trigonal HfV<sub>8</sub>W<sub>3</sub> (#156) was studied in r2SCAN, where its density of states within about 0.4 eV of the Fermi energy equals 0.643 states/eV per atom. Within HSE06, a neutral Pd-on-Ir antisite (Pd<sub>Ir</sub>) in monoclinic IrPt<sub>4</sub>Pd<sub>3</sub> (#12) (simulation box of 32 atoms) is found to have a density of states within about 0.4 eV of the Fermi energy of 1.090 states/eV per atom. In substituting for Ag in YPtAg2 (I4/mmm) (1 in 18) was studied in WC, where its density of states within about 0.4 eV of the Fermi energy equals 0.313 states/eV per atom. Within r2SCAN, tetragonal V<sub>5</sub>Rh<sub>4</sub>Pd (#123) is found to have a density of states within about 0.4 eV of the Fermi energy of 1.009 states/eV per atom. Pd-site Zn (Zn<sub>Pd</sub>) in cubic Ti<sub>6</sub>PdAu (#200) (1 of 4 replaced) was studied in MS-PBEl, where its density of states within about 0.4 eV of the Fermi energy equals 1.124 states/eV per atom. Within EV93, Sb substituting for Se in a sheet of Zr2VSe6 (1 in 24) is found to have a density of states within about 0.4 eV of the Fermi energy of 0.417 states/eV per atom, a spin polarization near the Fermi level of 77.10 %, a total magnetic moment per cell of 7 μ_B and a maximum spin magnetic moment on a single atom of 1.618 μ_B. Within r2SCAN, tetragonal HfZrNb<sub>2</sub>Sn<sub>2</sub> (#107) is found to have a density of states within about 0.4 eV of the Fermi energy of 0.547 states/eV per atom. Within LDA, SrTl2P2 (C2/m) is found to have a density of states within about 0.4 eV of the Fermi energy of 0.095 states/eV per atom. A neutral Ag-on-Zn antisite (Ag<sub>Zn</sub>) (next to 12 Zn) in orthorhombic HfAgZn<sub>14</sub> (#38) (simulation box of 32 atoms) was studied in r2SCAN, where its density of states within about 0.4 eV of the Fermi energy equals 0.277 states/eV per atom. Within PBEsol, tetragonal Fe<sub>5</sub>Si (#123) is found to have a density of states within about 0.4 eV of the Fermi energy of 1.000 states/eV per atom, a spin polarization near the Fermi level of 29.75 % and a maximum spin magnetic moment on a single atom of 2.377 μ_B. Within HSE06, Mn-site Re (Re<sub>Mn</sub>) in hexagonal Sc<sub>3</sub>Zr<sub>3</sub>MnSb<sub>2</sub> (#189) (25% Re doping) is found to have a density of states within about 0.4 eV of the Fermi energy of 0.587 states/eV per atom, a spin polarization near the Fermi level of 39.54 %, a total magnetic moment per cell of 9.332 μ_B and a maximum spin magnetic moment on a single atom of 3.966 μ_B. NaCl-type indium monophosphide was studied in rMS-RPBEl, where its density of states within about 0.4 eV of the Fermi energy equals 0.489 states/eV per atom. Within GFN1-xTB (tight binding), Zr-site Mg (Mg<sub>Zr</sub>) in tetragonal ZrS (zirconium monosulfide) (#129) (1 of 16 replaced) is found to have a density of states within about 0.4 eV of the Fermi energy of 3.108 states/eV per atom. La2Pd2Zn (C2/m) was studied in HSE06, where its density of states within about 0.4 eV of the Fermi energy equals 0.566 states/eV per atom. Au-site Ag (Ag<sub>Au</sub>) (next to 2 Au, 2 In and 6 Ni) in monoclinic Ni<sub>2</sub>Au<sub>2</sub>In (#15) (1 of 12 replaced) was studied in AM05, where its density of states within about 0.4 eV of the Fermi energy equals 0.670 states/eV per atom. triclinic Y<sub>6</sub>Ge<sub>2</sub>Se<sub>3</sub>S (#2) was studied in HSE06, where its density of states within about 0.4 eV of the Fermi energy equals 0.250 states/eV per atom. A neutral O vacancy defect (v<sub>O</sub>) (site 2 of 2) in trigonal Zr<sub>2</sub>O (#162) (simulation box of 27 atoms) was studied in LDA (remark: doubtful: the average over energy may be far from the value at the Fermi level itself, and can even change the other way), where its density of states within about 0.4 eV of the Fermi energy equals 0.569 states/eV per atom. rhombohedral AlSnS<sub>2</sub> (#166) was studied in LDA, where its density of states within about 0.4 eV of the Fermi energy equals 0.235 states/eV per atom. tetragonal Ca<sub>2</sub>ZrPd<sub>9</sub> (#123) was studied in HSE12s, where its density of states within about 0.4 eV of the Fermi energy equals 0.290 states/eV per atom. Bi substituting for Si (next to 5 Ir and 4 Ta) in TaIrSi (P21/m) (1 in 12) was studied in HSE06, where its density of states within about 0.4 eV of the Fermi energy equals 0.245 states/eV per atom. Pb substituting for In in TaNbIn (I4mm) (1 in 9) was studied in HSE06, where its density of states within about 0.4 eV of the Fermi energy equals 0.522 states/eV per atom. Within PBEsol, Sn-site Ge (Ge<sub>Sn</sub>) (site 2 of 3) in orthorhombic Ca<sub>2</sub>AgZn<sub>3</sub>Sn<sub>4</sub> (#21) (1 of 12 replaced) is found to have a density of states within about 0.4 eV of the Fermi energy of 0.253 states/eV per atom. Within r2SCAN, a neutral Pd-on-Mg antisite (Pd<sub>Mg</sub>) (next to 4 Hf, 2 Mg and 8 Pd) in tetragonal Mg<sub>3</sub>HfPd<sub>4</sub> (#139) (simulation box of 32 atoms) is found to have a density of states within about 0.4 eV of the Fermi energy of 0.516 states/eV per atom. Within r²SCAN+SOC, a neutral Ag-on-Cu antisite in LaAgCuGe2 (I-4m2) (25-atom cell) is found to have a density of states within about 0.4 eV of the Fermi energy of 0.261 states/eV per atom.